Formula, Symmetry, Theory, Result
PtInGe, C2/m, r2SCAN, 450 nm reflectance 52 %; 550 nm reflectance 55 %; 633 nm reflectance 58 %; 650 nm reflectance 58 %
Nb2Te3O11, P21212, r2SCAN, per-atom electron population of the occupied Nb(4d) states 2.5; band center ε_4d − E_VBM of occupied Nb states -4.03 eV; per-atom electron population of the occupied Te(5s) states 1.4; band center ε_5s − E_VBM of occupied Te states -8.07 eV; per-atom electron population of the occupied Te(5p) states 1.8; band center ε_5p − E_VBM of occupied Te states -4.55 eV
rhombohedral Tl₂Ti(IO₃)₆, R-3, r2SCAN, energy above the hull (EAH) 0.0 meV/atom; cohesive energy 3.23 eV atom⁻¹; crystallographic density Dx 5.76 g/cc; SOC-corrected formation energy -0.704 eV atom⁻¹
tetragonal Hf₄Mn, I4/m, r2SCAN, 450 nm reflectance 52 %; 550 nm reflectance 51 %; 633 nm reflectance 50 %; 650 nm reflectance 50 %
monoclinic InSb₃(PO₄)₆, Pc, r2SCAN shifted to the HSE06 gap, refractive index extrapolated to infinite wavelength 1.66; electronic part of the relative permittivity (εel) 2.76; index of refraction at 589 nm 1.68; static electronic birefringence 0.006; double refraction for 589 nm light 0.007; Abbe number 58
rhombohedral Li₂CrPoO₆, R3, r2SCAN shifted to the HSE06 gap, ordinary refractive index at 589 nm 3.14; refractive index at 589 nm for light polarized along c 2.63
La2Pt4AuSb3, P-4m2, r2SCAN, average La Bader charge 1.69 e; average Pt Bader charge -1.00 e; average Au Bader charge -0.40 e; average Sb Bader charge 0.34 e
TiNi15Zn4, P4/mmm, r2SCAN, density of states at the Fermi level 0.61 per eV per atom
Zr5IrZn4, P4/mmm, r2SCAN, V/N 18.2 Å3/atom
trigonal AgZnIn, P3m1, r2SCAN, average Ag Bader charge -0.21 e; average Zn Bader charge 0.12 e; average In Bader charge 0.09 e
LiPuBr5, C2/c, r2SCAN+rVV10, magnitude of ms(Pu) with SOC 3.84 μ_B; total ms (with SOC) 3.87 μB per formula unit
orthorhombic BaY₂MgO₅, Immm, r2SCAN, energy above the hull (EAH) 21 meV/atom; cohesive energy 6.34 eV atom⁻¹; crystallographic density Dx 5.63 g/cc